Simulation summary

1. YFe2Co3 in Cmmm: DFT (r2SCAN) largest atom-resolved magnetic moment 2.90 μB, saturation magnetic polarisation J_s 1.35 T, magnitude of the spin polarization at the Fermi level 48 %, energy change from FM to the most stable non-FM ordering 133 meV per magnetic atom
2. A-site-ordered perovskite CaCu3Fe4O12 in Im-3, no. 204: r²SCAN+U largest atom-resolved magnetic moment 3.82 μB, saturation magnetic polarisation J_s 0.00 T, magnitude of the spin polarization at the Fermi level 0.0 %, energy change from FM to the most stable non-FM ordering -31 meV per magnetic atom
3. ThMnNiGe2 in I-4m2, no. 119: DFT (r2SCAN) largest atom-resolved magnetic moment 3.52 μB, saturation magnetic polarisation J_s 0.53 T, magnitude of the spin polarization at the Fermi level 39 %, energy change from FM to the most stable non-FM ordering 91.1 meV per magnetic atom
4. Ba2NiTeO6 in P-3m1, no. 164: r²SCAN+U largest atom-resolved magnetic moment 1.65 μB, saturation magnetic polarisation J_s 0.15 T, energy change from FM to the most stable non-FM ordering 0.0 meV per magnetic atom
5. MnCrF7 in Imma, no. 74: r²SCAN+U (remark: the magnetic order is undecided) largest atom-resolved magnetic moment 2.40 μB, saturation magnetic polarisation J_s 0.30 T, energy change from FM to the most stable non-FM ordering -3.4 meV per magnetic atom
6. lanthanum diiodide in P-3m1, no. 164: r²SCAN+rVV10 largest atom-resolved magnetic moment 0.04 μB, saturation magnetic polarisation J_s 0.01 T, magnitude of the spin polarization at the Fermi level 7 %, energy change from FM to the most stable non-FM ordering 0.0 meV per magnetic atom
7. NaMn2F6 in P-31c: DFT-PBE largest atom-resolved magnetic moment 3.80 μB, saturation magnetic polarisation J_s 0.92 T, magnitude of the spin polarization at the Fermi level 100 %, energy change from FM to the most stable non-FM ordering 18 meV per magnetic atom
8. TiTeI in P21/m, no. 11: r²SCAN+rVV10 (remark: the magnetic order is undecided) largest atom-resolved magnetic moment 0.91 μB, saturation magnetic polarisation J_s 0.13 T, magnitude of the spin polarization at the Fermi level 100 %, energy change from FM to the most stable non-FM ordering 4 meV per magnetic atom